DFT results

| Compound | Symmetry | Theory | Remark | E_form [eV per atom] | experiment |
|---|---|---|---|---|---|
| Mg3ZnO4 | C2/m, #12 | DFT (PBEsol) | - | -2.5 | - |
| In4As3Sb | Cm, #8 | r2SCAN+rVV10 | doubtful: it includes the strain energy of another functional's geometry | -0.3 | - |
| Sc4C3 | R-3m | DFT (PBEsol) | - | -0.3 | - |
| SnGe2O6 | C2, #5 | MACE-MPA-0 (machine-learned potential) | - | -1.7 | - |
| SbB7N8 | Amm2, #38 | PET-MAD-S 1.6 (machine-learned potential) | doubtful: it includes the strain energy of another functional's geometry | -0.7 | - |
| Eu2Ru3Ga5 | Ibam, #72 | PBE+U | - | -0.3 | - |
| Sc7InN8 | C2/m, #12 | DFT (PBE) | - | -1.6 | - |
| LaSi2 (lanthanum disilicide) | I4/mmm, #139 | DFT (r2SCAN) | - | -0.3 | LaSi2 (I41/amd): formation enthalpy = -183 kJ/mol (298 K) |
| AuZn2Ga2 | Ccc2, #37 | DFT (PBE) | - | -0.1 | - |
| ZrTi3Si4 | Pm, #6 | DFT-LDA | - | -0.9 | - |
| RhCoAl2 | Fm-3m, #225 | SevenNet-0 (machine-learned potential) | - | -0.9 | - |
| B2 NbRu | Pm-3m, #221 | DFT (r2SCAN) | - | -0.2 | - |